First-principles data

Compound & Symmetry & System & Method & Remark & Result \\
\hline
Ag1 Al1 In1 Li1 S4 & I-4, tetragonal & - & PBEsol & - & mean atomic volume 21.5 Å³/atom \\
Mn3 Ta1 Ti2 & P4/mmm, tetragonal & - & MACE-MPA-0 (machine-learned potential) & - & arithmetic mean of the Voigt and Reuss shear moduli 83.26 GPa; Young's modulus (Voigt–Reuss–Hill average) 219.3 GPa; stiffness matrix element C11 371.2 GPa; stiffness matrix element C12 117.8 GPa; stiffness matrix element C13 115.1 GPa; stiffness matrix element C33 361.3 GPa \\
FeIr6Al & P4/mmm & spins parallel & PBEsol & - & lattice parameter a 3.791 Å; unit-cell edge length c 7.612 Å; calculated density 18.76 g/cm³; average nearest-neighbour interatomic distance 2.663 Å \\
Ba1 Ca1 Ge1 S4 & P2₁/m, monoclinic & -3% uniaxial strain along [100], other dimensions held & r2SCAN & - & conduction-band effective mass 0.84 m_e \\
WMo3S4Se2Te2 & P3m1 & P3m1 order with 8% unlike pairs & r²SCAN+D3(BJ) & - & calculated density 6.943 g/cm³; average nearest-neighbour interatomic distance 2.501 Å; lattice parameter a 3.284 Å; unit-cell edge length c 51.88 Å \\
TiNb11 & Cmmm & -3% uniaxial strain along [100] & r2SCAN & - & mean transverse strain ε_trans 1.418 % \\
K2 Mn1 Se2 & Ibam, orthorhombic & - & r2SCAN & not the ground state & magnetization M 1.00 Bohr magnetons per atom \\
As4 S3 Te3 & Cm, monoclinic & - & HSE06+D3 & doubtful & hole effective mass (harmonic mean over directions) 0.711 m_e \\